DFT results

Formula & Method & Closest C(ads)–W(surf) contact [Å] & Closest H(ads)–W(surf) contact [Å] & Longest carbon-hydrogen bond length in the adsorbate [Å] & d$_{max}$(C-C) within the adsorbate [Å] \\
\hline
adsorbed CH$_{3}$C(CH)CH$_{2}$ on W(110) & rev-vdW-DF2 & 2.18 & 2.03 & 1.16 & 1.50 \\